Simulation summary

r²SCAN+rVV10 run on TaNbP2 (010) (space group Cm), 6.7-Å-thick slab finished: calculated bandgap energy = 0.00 eV
PET-OMAD-S (machine-learned potential) run on InGaSe2 (space group I4/mcm) finished: volume per atom = 24.6 Å^3/atom